O adatom on free-standing monolayer TiS3 was studied in r2SCAN+rVV10 (remark: a further charge may be stable), where its most stable charge with Fermi level in mid gap equals 0.00 e. Within transition-state theory on ωB97M-V//r2SCAN+rVV10, methylsilane adsorbed on Si(100)-(2×1):H with one H per dimer atom (lateral cell area: 1.18 nm²) (remark: not checked against measurements) is found to have a log10 of the rate constant of molecular desorption in s⁻¹ (150 °C) of 12.4 and a log10 of the rate constant of molecular desorption in s⁻¹ (250 °C) of 12.9. Within ωB97M-V/C-PCM//B3LYP-D4 with no outer waters, the inner-sphere complexation of [AlCl(H2O)5]²⁺ with Cl⁻ in water to give [AlCl2(H2O)4]⁺ and H2O (remark: the same calculation in ωB97M-V/SMD missed its lab check; a structure keeps a stray imaginary mode) is found to have a log10 of the binding constant at 25 °C of 7.1. Within r2SCAN+rVV10, a free-standing β-Ga2O3 (100) slab (C2/m phase) with 6 cation layers (indexed using lattice parameters 12.2, 3.0 and 5.8 Å, 2×1 simulation cell, 1 H2O per 35 Å² added to each of the two surfaces) (remark: not checked against measurements; sensitive to the arrangement of H; the k-mesh can miss a band edge) is found to have an electron affinity (from the bulk band edge, mean of both faces) of 3.60 eV. The etch step *Co + *Cl → CoCl(g) (the Co is an adatom, and takes Cl from the terrace) on Co(0001) with 1.2 Cl per nm² on its terrace (0.84 nm² cell) was studied in rev-vdW-DF2//r2SCAN+rVV10 (remark: not checked against measurements), where its activation barrier equals 0.39 eV and its reverse barrier (from the adsorbed products) equals 0.14 eV. Ge on Cd's site in wurtzite CdS (P63mc) was studied in r2SCAN+rVV10 with HSE06 band edges (remark: a charge may not be stable; such peaks were too low in GaN), where its emission peak if radiative (hole capture at charge +1) equals 0.59 eV. Within rev-vdW-DF2, the reaction vtms* → Si(CH3)3* + CH2CH* on Al-terminated θ-CuAl2(001) (vtms: vinyltrimethylsilane, SiC5H12) (remark: not checked against measurements) is found to have a reaction energy (each species adsorbed separately) of -0.05 eV. Within rev-vdW-DF2 on r2SCAN+rVV10 geometries, the reaction P-O + H2 → P-H + H-O of one molecule with one P-O bond in borophosphosilicate glass with three B and two P to 14 Si (modelled as Si28B6P4O75) (at one 1.56 Å bond picked for a low transition state, with the attacked P bonded to 4 O, and the leaving O to 1 P and 1 Si at an angle of 152° to the bond) (remark: not checked against measurements; the glass is a bond-switching model) is found to have an energy of the molecule beside the bond before it reacts (relative to the free gas and the empty glass) of 0.37 eV. Within r2SCAN+rVV10, the reaction CH3Cl(g) → CH3* + Cl* (dissociative adsorption; CH3 goes to the C atom and Cl to the Si atom) at an atom of a step's edge and a top atom bonded to it (bare C and bare Si) on otherwise H-terminated 4H-SiC(0001) with bilayer steps (2.62 nm² slab cell) is found to have a C-C distance at the transition state (a bond that the reaction forms) of 3.32 Å, a Cl-Si distance at the transition state (a bond that the reaction forms) of 2.17 Å, a C-Cl distance at the transition state (a bond that the reaction breaks) of 2.31 Å and a lower bound on the transition state's imaginary frequency of 535 cm-1. The etch step *MoI + *I → MoI2(g) (the Mo is an adatom, and takes I from the terrace) on Mo(110) with a terrace I density of 3.6 per nm² (lateral cell area of 1.12 nm²) was studied in RPBE//r2SCAN+rVV10 (remark: not checked against measurements), where its reaction energy (to the adsorbed product in its lowest form found) equals -0.23 eV. One HCl molecule in amorphous SiC:H with a hydrogen content of 42 at.% (simulation cell Si40C44H60) (bottleneck of one cell, d(center–nearest atom) = 1.55 Å in the unperturbed host, guest–host d_min = 1.39 Å for H···H) was studied in PBE0-D3(BJ) on r2SCAN+rVV10 geometries (remark: not checked against measurements; the glass is a bond-switching model; for the intact gas, which may also react with the glass), where its barrier to permeation (highest point of the easiest path through the glass, relative to the free gas) equals 1.20 eV and its barrier to diffusion (highest point of the easiest path through the glass, relative to the lowest site) equals 1.38 eV. Within LDA on r2SCAN+rVV10 geometries, a free-standing (110) film of 16 cation layers cut from monoclinic (P21/c) Hf0.5Zr0.5O2 (Hf and Zr in alternate planes, bare) (remark: not checked against measurements) is found to have a surface energy (mean of both faces) of 1.64 J/m², an energy relative to the bulk monoclinic (P21/c) phase of 245.1 meV per cation, an energy of the crystal that it was cut from relative to the bulk monoclinic (P21/c) phase of 0.3 meV per cation and a magnitude of the difference between its faces' vacuum levels of 0.12 eV. Within r2SCAN+rVV10, HfO2 in the tetragonal P42/nmc structure with Y replacing 12.5% of the cations, charge-balanced by vacancies on 3.12% of the O sites (in-plane lattice fixed to the polar phase's (111) plane at +2% biaxial strain, most stable orientation of this phase, one Hf28Y4O62 special quasirandom structure) (remark: the tetragonal cell is distorted, and is tetragonal only on average) is found to have a mean Born effective charge of Y of 3.93 e, a mean Born effective charge of Hf of 5.16 e and a mean Born effective charge of O of -2.58 e. The reaction Ru(tmm)(CO)3 → Ru(tmm)(CO)2* + CO (Ru(tmm)(CO)3 = tricarbonyl(trimethylenemethane)ruthenium) at a full inhibitor layer of (dimethylamino)trimethylsilane (bound by SiMe3(NMe2) + H* → SiC3H9* + C2H7N; 3.0 per nm²), less one molecule per cell, on hydroxylated m-ZrO2(-111), bridging OH coverage 4.5 nm⁻² (lateral cell area: 1.33 nm²) was studied in ωB97M-V//r2SCAN+rVV10 (remark: not checked against measurements), where its reaction energy (from the separated reactants to the adsorbed products) equals 0.48 eV and its reaction energy (from the separated reactants to the separated products) equals 0.48 eV. Cu2 cluster on defective freestanding 1L-MoS2, with 1 of every 16 top-face S atoms missing (lowest-energy structure found, unreacted with the surface) was studied in HSE06+D3(BJ)//r2SCAN+rVV10 (remark: the same calculation in r2SCAN+rVV10 missed its lab check; each separated part has a vacancy of its own; a much lower form may have been missed), where its binding energy per atom against isolated adatoms (positive if bound) equals -0.51 eV and its energy to detach one atom as an isolated adatom equals -1.03 eV. Within r2SCAN-D4//ωB97X-D3(BJ), the capture of a free electron by vapor-phase InF(OH)2 with dissociation to InF(OH)⁻ + OH (remark: not checked against measurements) is found to have a thermochemical threshold energy at 0 K of 0.63 eV.